First-principles data

At the r2SCAN+rVV10//rev-vdW-DF2 level, the reaction Ru(acac)2(CO)2* → Ru(CH3C(O)CHC(CH2)O)(acac)(CO)2* + H* on Ru(0001) precovered with 5.0 CH3 per nm² (1.59 nm² cell, acac: acetylacetonate) (remark: the same calculation in rev-vdW-DF2 missed its lab check on clean surfaces' barriers; any barrier to entering the layer is left out) shows a transition-state energy referenced to the vapor-phase reactant of -2.01 eV.
At the HSE06-D3(BJ)//r2SCAN+rVV10 level, the etch step *InF + F2(g) → *InF-F + F (on 1 P), where F is shared with In (F2 splitting its F-F bond; once the site has reacted with 1 F2) on bare InP(110) (1.47 nm² cell) (remark: not checked against measurements; a barrierless path may exist; a higher saddle may lie on the way; a lower path may exist; the saddle covers only a later part of the step; the saddle covers only part of the step) shows a backward reaction barrier of 0.05 eV.